First-principles data

compound; symmetry; case; lab value; theory; remark; result
GeAs2Te4; No. 166; (0001)-plane biaxial strain: +0.5%; -; rev-vdW-DF2; doubtful: the gap is so narrow that the bands may be crossed or inverted; theoretical lowest direct bandgap 0.218 eV
Zr2FeAu; Pmc21; -; -; r²SCAN; -; ΔEf -0.22 eV/atom
Hg2MgS3; No. 9; -; -; SevenNet-0 (machine-learned potential); -; minimum optical phonon frequency ω_min at the Γ point (imaginary modes negative) 24.55 cm⁻¹
Ga2AsP; No. 26; -; -; GAM; -; volume per atom 22.7 Å³/atom
AlGaPAs; No. 25; ε_biax = +2.25% in the (100) plane, all other strains zero; -; SevenNet-l3i5+D3(BJ) (machine-learned potential); -; "strain energy Es 11.98 meV atom⁻¹; mean in-plane stress σ∥ (positive = tensile) 3.795 GPa"
Tl2ZnF4; I4/mmm; -; -; GGA-PBEsol; -; "C12 33.31 GPa; C13 33.10 GPa; C33 66.05 GPa; C44 0.87 GPa; Hill-averaged Poisson ratio 0.424"
GaCsTe2; No. 40; sheared by +0.75% between the [100] and [001] axes; -; HLE17; doubtful; reciprocal of the direction-averaged inverse hole effective mass 1.321 m_0
C4H6Cl10Si4; No. 2; under 2 GPa; -; HSE06+D3(BJ); without LO-TO splitting; highest-frequency Γ mode without LO–TO splitting 3123 cm⁻¹
wurtzite mercuric telluride; -; in the unit cell of CdTe; unstrained HgTe (F-43m): shear modulus 14.6 GPa (290 K, Hill average from single-crystal stiffnesses), Young's modulus 39.4 GPa (290 K, Hill average from single-crystal stiffnesses); PET-OMat-S+D3(BJ) (machine-learned potential); -; "isotropic shear modulus μ (Hill approximation) 12.41 GPa; E_Hill 34.02 GPa; C11 60.87 GPa; C12 38.79 GPa; C13 30.10 GPa; C33 74.49 GPa"
ZrCdSi2O7; No. 5; -4.5% [100] uniaxial strain, lateral dimensions fixed; -; GW (G0W0 from HSE06); -; theoretical band gap Eg 6.63 eV
CsRbO8BrCl; R3m; -; -; MN12-SX; -; "theoretical lowest direct bandgap 6.178 eV; median optical excitation energy 14.62 eV"
GaCo4Fe3; No. 123; -; -; GGA-PBEsol; -; ΔEf -0.13 eV/atom